Computed values

Calculations on C on Si's site next to Cl on C's site in 4H-SiC (space group P63mc) (4H polytype, charge +2, spin 1/2, on the hexagonal site of Si and the quasi-cubic site of C, about Cs symmetry, nucleus: Cl with 3 Si at 2.22 to 2.27 Å and 1 C at 2.53 Å, part of the defect, 2.53 Å from the atom with the most spin) with PBEsol on HSE06 geometries (remark: the isotropic part lacks core polarization; in a test radical the isotropic part was over 25% off the all-electron value) yield an isotropic ³⁵Cl hyperfine coupling a of 66.9 MHz and an axial ³⁵Cl hyperfine coupling b (A∥ = a + 2b) of 0.92 MHz.
Calculations on Cl on O's site next to La on Zr's site in monoclinic ZrO2 (space group P21/c) (charge +1, spin 1/2, on the O site with 3 Zr at a mean 2.09 Å, about C1 symmetry, nucleus: Cl with 2 O at 2.35 to 2.68 Å, 3 Zr at 2.49 to 2.97 Å and 1 La at 2.84 Å, part of the defect, 2.35 Å from the atom with the most spin) with r2SCAN on HSE06 geometries (remark: this charge is never the stable one; the isotropic part lacks core polarization; in a test radical the isotropic part was over 25% off the all-electron value) yield an isotropic ³⁵Cl hyperfine coupling a of 69.9 MHz and an axial ³⁵Cl hyperfine coupling b (A∥ = a + 2b) of 29.5 MHz.
With HSE06, we obtain for oxygen-site chlorine (ClO) in cubic yttrium oxide (charge 0, spin 1/2, about C1 symmetry, nucleus: Cl with 4 Y at 2.53 to 2.75 Å and 1 O at 2.89 Å, part of the defect, 2.64 Å from the atom with the most spin) (remark: the isotropic part lacks core polarization; in a test radical the isotropic part was over 25% off the all-electron value) an isotropic ³⁵Cl hyperfine coupling a of 11.0 MHz and an axial ³⁵Cl hyperfine coupling b (A∥ = a + 2b) of 0.57 MHz.